DFT results

| Compound | Space group | Method | Remark | Site magnetic moment (max.) [Bohr magnetons] | J_s [T] | Magnetic energy difference ΔE = E_other − E_FM (lowest-energy other order) [meV per magnetic atom] |
|---|---|---|---|---|---|---|
| K2Mn3Fe2O10 | C2/m, No. 12 | r2SCAN+U | the magnetic order is undecided | 3.97 | 0.05 | -34 |